Computed values

Within HSE06, the point defect H_i in HgTe3Zn2 in Cc, monoclinic is found to have a transition level above valence band (+1/-1) of 1.16 eV and a transition level below conduction band (+1/-1) of 0.27 eV. Within HSE06, CaI8Sr3 in R-3m, rhombohedral is found to have a computed layer band gap of 5.09 eV. Within r2SCAN+rVV10, the (1-10) surface of Tl3SbS4 in P-1 (ending in Tl over Tl and S) is found to have an outer atoms move out from slab middle (Tl) of -0.23 Å. Within r2SCAN+rVV10, Bi2CaMg2(10-10) surface in P-3m1, trigonal (terminated by a half-occupied layer of Ca, with MgBi beneath) is found to have a computed gap at face of 0.86 eV.